First-principles data

Within transition-state theory on optB88-vdW//r2SCAN+rVV10, the reaction MeSO3H → O3SMe* + H* (by O-H scission, opening one of the surface's Si-O bonds; MeSO3H = methanesulfonic acid) on methyl-terminated amorphous SiO₂ with residual OH (2.8 Si-CH₃ and 1.4 OH per nm²), a model of SiOCH (in-plane cell area 1.45 nm², pressure of the gas 10 Pa) (remark: r2SCAN+rVV10 missed its lab check on sticking probabilities; one patch of a glass that a learned potential made; the product can fall back, so it assumes a further step that takes 1 s; the slab may have a lower form; with estimated vibrations) is found to have a log10 of the net rate per site in s⁻¹, ignoring competing reactions (150 °C) of -18.7, a log10 of the net rate per site in s⁻¹, ignoring competing reactions (250 °C) of -17.9, a log10 of the net rate per site in s⁻¹, ignoring competing reactions (350 °C) of -17.3 and a log10 of the net rate per site in s⁻¹, ignoring competing reactions (450 °C) of -16.9.